Computed values

surface-hydroxylated m-HfO₂(001) having 7.6 bridging hydroxyls (OH) per nm² and then taking up 7.6 HF/nm², cell area 1.05 nm² / RPBE//r²SCAN+rVV10 (remark: a rebuilt layer, which a real surface needn't reach) / vacuum potential energy step change from the unmodified surface, relative to the deep-slab potential -0.26 eV
initially bare Si(100), with buckled dimers (p(2×2)), after adsorbing 10.2 H per nm², 1.18 nm² cell / r²SCAN+rVV10 (remark: a rebuilt layer, which a real surface needn't reach; this method missed its lab check on level shifts) / vacuum potential energy step change from the unmodified surface, relative to the deep-slab potential -0.39 eV